First-principles data

With r2SCAN+rVV10 with HSE06 band edges, we obtain for the hexagonal Ti₂AlC(0001)/orthorhombic SrCaGe(001) interface (remark: this method failed a lab check: a barrier's change between two metals on one substrate) a barrier height Φ_Bn of 0.40 eV and a barrier height Φ_Bp of 0.45 eV.
Calculations on the cubic TaC(100)/B1 LuN(100) interface with r2SCAN+rVV10 with HSE06 band edges (remark: this method failed a lab check: a barrier's change between two metals on one substrate) yield a barrier height Φ_Bn of -0.07 eV and a barrier height Φ_Bp of 1.14 eV.
With r2SCAN with hybrid band edges, we obtain for Hf₀.₈P₀.₂O₂.₁/GaN (remark: a learned potential made the glass; this method failed a lab check: barrier for electrons) a conduction band offset (Hf₀.₈P₀.₂O₂.₁ relative to GaN) of 2.535 eV.
With r2SCAN+rVV10 with HSE06 band edges, we obtain for a Pd(111)/Mg₂SiO₄(100) (olivine type) stack a barrier height Φ_Bn of 3.96 eV.
With r2SCAN with HSE06 band edges, we obtain for Er₃Si₅ deposited on Cd₂SeTe(110) (remark: this method failed a lab check: a barrier's change between two contacts on one III–V crystal; this method failed a lab check: a barrier's change between two nitrides or other such compounds on Si or Ge; 4f levels left out) a barrier height Φ_Bn of -0.20 eV and a barrier height Φ_Bp of 1.30 eV.
Calculations on the rutile-type RuO₂(101)/high-temperature BaSiO₃(001) interface with r2SCAN+rVV10 with HSE06 band edges (remark: this method failed a lab check: a barrier's change between two metals on one substrate) yield a barrier height Φ_Bn of 3.15 eV and a barrier height Φ_Bp of 3.31 eV.
With r2SCAN with HSE06 band edges, we obtain for Pd₂Ga deposited on Si(001) (remark: this method failed its lab check) a barrier height Φ_Bn of 0.65 eV and a barrier height Φ_Bp of 0.47 eV.
Calculations on ScSi on InAs(110) with r2SCAN with HSE06 band edges (remark: this method failed a lab check: a barrier's change between two contacts on one III–V crystal; this method failed a lab check: a barrier's change between two nitrides or other such compounds on Si or Ge) yield a barrier height Φ_Bn of -0.38 eV and a barrier height Φ_Bp of 0.63 eV.
With r2SCAN with HSE06 band edges, we obtain for ScPd₃ deposited on ZnSe(001) (remark: this method failed its lab check) a barrier height Φ_Bn of 0.69 eV and a barrier height Φ_Bp of 1.60 eV.
With r2SCAN+rVV10 with HSE06 band edges, we obtain for 1L GeS in contact with Ta(111) (remark: the sheet didn't stay whole; this method failed a lab check: a barrier's change between two contacts, against spectra) a barrier height Φ_Bn of 1.306 eV and a barrier height Φ_Bp of 1.093 eV.
Calculations on P-3m1 Ta2C(10-10) on P213 RuSi(100) with r2SCAN+rVV10 with HSE06 band edges (remark: this method failed a lab check: a barrier's change between two metals on one substrate) yield a barrier height Φ_Bn of 0.43 eV and a barrier height Φ_Bp of 0.27 eV.
With r2SCAN with HSE06 band edges, we obtain for Au₅Sn deposited on 4H-SiC(000-1) (remark: this method failed its lab check) a barrier height Φ_Bn of 1.05 eV and a barrier height Φ_Bp of 2.09 eV.